Ba-site-substituted BaTiO3 in the perovskite structure (7 Ca per 8 f.u.) (one quasi-random cell, stress-free, space group Pm) was studied in r2SCAN+rVV10 (remark: not checked against measurements), where its mean bond length of Ca equals 2.482 Å, its shortest bond of Ca equals 2.311 Å, its effective coordination number of Ca equals 7.7, its largest displacement of Ca from its ideal site equals 0.46 Å, its mean bond length of Ba equals 2.779 Å and its shortest bond of Ba equals 2.655 Å.

Within r2SCAN+rVV10, perovskite-phase CaZrO3 ((001) film at -1% biaxial strain, space group P21/m) (remark: not checked against measurements) is found to have a mean bond length of Ca of 2.424 Å, a shortest bond of Ca of 2.300 Å, an effective coordination number of Ca of 6.3, a largest displacement of Ca from its ideal site of 0.32 Å, a mean bond length of Zr of 2.091 Å and a shortest bond of Zr of 2.077 Å.

Within r2SCAN+rVV10, Ti-site-substituted CaTiO3 in the perovskite structure (4 Zr per 8 f.u.) (one quasi-random cell, stress-free, space group P1) (remark: not checked against measurements) is found to have a mean bond length of Ca of 2.444 Å, a shortest bond of Ca of 2.292 Å, an effective coordination number of Ca of 6.8, a largest displacement of Ca from its ideal site of 0.36 Å, a mean bond length of Ti of 1.952 Å and a shortest bond of Ti of 1.842 Å.

Ti-site-substituted CaTiO3 in the perovskite structure (4 Sn per 8 f.u.) (one quasi-random cell, stress-free, space group P1) was studied in r2SCAN+rVV10 (remark: not checked against measurements), where its mean bond length of Ca equals 2.445 Å, its shortest bond of Ca equals 2.293 Å, its effective coordination number of Ca equals 7.1, its largest displacement of Ca from its ideal site equals 0.34 Å, its mean bond length of Ti equals 1.956 Å and its shortest bond of Ti equals 1.861 Å.

Within r2SCAN+rVV10, rocksalt MgO with 8 Mg replaced by Ca in a supercell of 16 formula units (one quasi-random cell, stress-free, space group P1) (remark: not checked against measurements) is found to have a mean bond length of Ca of 2.305 Å, a shortest bond of Ca of 2.226 Å, an effective coordination number of Ca of 5.9, a largest displacement of Ca from its ideal site of 0.07 Å, a mean bond length of Mg of 2.196 Å and a shortest bond of Mg of 2.103 Å.

Within r2SCAN+rVV10, Ti-site-substituted CaTiO3 in the perovskite structure (6 Sn per 8 f.u.) (one quasi-random cell, stress-free, space group P21) (remark: not checked against measurements) is found to have a mean bond length of Ca of 2.436 Å, a shortest bond of Ca of 2.292 Å, an effective coordination number of Ca of 6.8, a largest displacement of Ca from its ideal site of 0.36 Å, a mean bond length of Sn of 2.055 Å and a shortest bond of Sn of 2.040 Å.

perovskite-type CaTiO3 with 2 Ga on the Ti sublattice and 1 vacancy on the O sublattice per 8 formula units (lowest arrangement found, stress-free, space group Pm) was studied in r2SCAN+rVV10 (remark: not checked against measurements), where its mean bond length of Ca equals 2.457 Å, its shortest bond of Ca equals 2.274 Å, its effective coordination number of Ca equals 7.3, its largest displacement of Ca from its ideal site equals 0.28 Å, its mean bond length of Ti equals 1.953 Å and its shortest bond of Ti equals 1.920 Å.

Ca3Zr2O7 in the Ruddlesden-Popper structure ((001) film at +2% biaxial strain, space group Cmc21) was studied in r2SCAN+rVV10 (remark: not checked against measurements), where its mean bond length of Ca equals 2.410 Å, its shortest bond of Ca equals 2.244 Å, its effective coordination number of Ca equals 5.7, its largest displacement of Ca from its ideal site equals 0.41 Å, its mean bond length of Zr equals 2.113 Å and its shortest bond of Zr equals 2.057 Å.

Within r2SCAN+rVV10, perovskite-type CaTiO3 with 1 Mg on the Ti sublattice and 1 vacancy on the O sublattice per 8 formula units (lowest arrangement found, stress-free, space group P1) (remark: not checked against measurements) is found to have a mean bond length of Ca of 2.459 Å, a shortest bond of Ca of 2.263 Å, an effective coordination number of Ca of 7.3, a largest displacement of Ca from its ideal site of 0.34 Å, a mean bond length of Ti of 1.942 Å and a shortest bond of Ti of 1.743 Å.

Ca3Ti2O7 in the Ruddlesden-Popper structure ((001) film at 0% biaxial strain, space group Cmc21) was studied in r2SCAN+rVV10 (remark: not checked against measurements), where its mean bond length of Ca equals 2.422 Å, its shortest bond of Ca equals 2.272 Å, its effective coordination number of Ca equals 6.6, its largest displacement of Ca from its ideal site equals 0.24 Å, its mean bond length of Ti equals 1.951 Å and its shortest bond of Ti equals 1.921 Å.

Within r2SCAN+rVV10, perovskite-phase CaTiO3 ((111) film clamped to the lattice of SrRuO3, space group Pc) (remark: not checked against measurements) is found to have a mean bond length of Ca of 2.486 Å, a shortest bond of Ca of 2.319 Å, an effective coordination number of Ca of 7.6, a largest displacement of Ca from its ideal site of 0.29 Å, a mean bond length of Ti of 1.959 Å and a shortest bond of Ti of 1.876 Å.

Within r2SCAN+rVV10, Ca3Hf2O7 in the Ruddlesden-Popper structure (stress-free, space group Cmc21) (remark: not checked against measurements) is found to have a mean bond length of Ca of 2.387 Å, a shortest bond of Ca of 2.248 Å, an effective coordination number of Ca of 5.7, a largest displacement of Ca from its ideal site of 0.41 Å, a mean bond length of Hf of 2.082 Å and a shortest bond of Hf of 2.058 Å.